Ba2S [P-3m1] was studied in r²SCAN, where its bulk modulus B_0 equals 18 GPa.